Calculated properties

1. Mg$_{3}$Sn in #221: LDA (VWN) computed band-gap energy 0.0 eV
2. In$_{2}$GaAlS$_{6}$ in #146: HSE06@PBE computed band-gap energy 1.9 eV